Calculations on Cu at the Ti position (Cu_Ti) in anatase (TiO2) (total magnetic moment 5 μB for q = +2 and 4 μB for q = +1) with DFT-HSE06 (remark: the same atoms are lower as another defect; the host also self-traps holes; from an extrapolated curve; such barriers missed their lab check, and real ones can be far lower) yield a hole capture barrier Eb (classical, CCD, initial charge state q = +1) of 0.03 eV and a non-radiative hole-capture barrier by Marcus theory, starting from charge state +1 of 0.03 eV. With DFT-HSE06, we obtain for substitutional Tc on the Zn site in ZnO (charge +3, spin 1, about C3v symmetry, nucleus: Zn with 4 O at 1.90 to 2.24 Å, 3.11 Å from the atom with the most spin, mean of 3 alike) (remark: the isotropic part lacks core polarization) a ⁶⁷Zn isotropic hyperfine interaction A_iso of 6.79 MHz and a Zn-67 anisotropic HFCC A_dip (A∥ = A_iso + 2A_dip) of 0.37 MHz.